HSE06 gives orthorhombic ScSi$_{2}$ (space group Cmcm) an electronic DOS in a window of about ±0.2 eV centered on the Fermi energy of 0.302 states/eV per atom.

GGA-PBEsol predicts that tetragonal BaYAlO$_{4}$ (space group I4mm) has an atomic volume of 13.0 Å³/atom.